Calculated properties

## bulk HfF4 crystal [C2/c], etch reaction HfF4(s) + 4 HNMe2(g) → Hf(NMe2)4(g) + 4 HF(g)
r2SCAN+rVV10 results
energy of the overall reaction per atom removed: 7.50 eV